First-principles data

Pb15TiO17 (Pmm2), neutral O vacancy, site 2g at 0 0.19 0.78, O-rich; r2SCAN+rVV10; formation energy: 3.77 eV
CrF₃ (chromium(III) fluoride) (R3̄c, #167), neutral chromium vacancy defect (v_Cr), Cr-rich; r2SCAN+U; formation energy: 11.20 eV